DFT results

DFT (r2SCAN) gives tetragonal LiSr₂Pt₄Si₃ (space group P4̄m2) a nearest-neighbour bond length d(Pt–Si) of 2.44 angstrom, a nearest-neighbour bond length d(Li–Pt) of 2.51 angstrom and a nearest-neighbour bond length d(Sr–Pt) of 3.23 angstrom.
DFT (r2SCAN) predicts that tetragonal Sc₅InAl₄ (space group P4/mmm) has an electric field gradient Vzz at In of -1.39 ×10²¹ V/m², a η of the EFG at In of 0.00, a magnitude of e²qQ/h at the In site of 25.9 MHz and a highest-frequency In NQR line of 4.32 MHz.
DFT (r2SCAN) predicts that tetragonal Pd₁₂PtZn₃ (space group P4/mmm) has a L* value of 84, a colour parameter a* of 4, a b* of 2 and a CIELAB chroma C* of 5.
r²SCAN shifted to the HSE06 gap gives orthorhombic La₂MnN₃ (space group Immm) a RI at 589 nm (along a) of 2.86, a b-axis refractive index at 589 nm of 3.26 and an index of refraction for c-polarized light (589 nm) of 2.65.